Simulation summary

At the LDA level, ordered Zr0.25Ti0.75O2 in C2/m, no. 12 (at 3 GPa) shows a length of lattice vector a of 9.139 Å, a lattice parameter b of 6.004 Å, a length of lattice vector c of 4.612 Å, a volumetric mass density of 4.762 g/cc, a mean nearest-neighbour (NN) spacing of 1.941 Å and a shortest O nearest-neighbour distance of 1.916 Å.

According to PBE, AlInSe3 in R-3c, no. 167 (at 8 GPa) has a length of lattice vector a of 6.618 Å, a length of lattice vector c of 16.67 Å, a volumetric mass density of 5.968 g/cc, a mean nearest-neighbour (NN) spacing of 2.495 Å, a shortest Al nearest-neighbour distance of 2.482 Å and a maximum first-shell Al–neighbour separation r_max of 2.482 Å.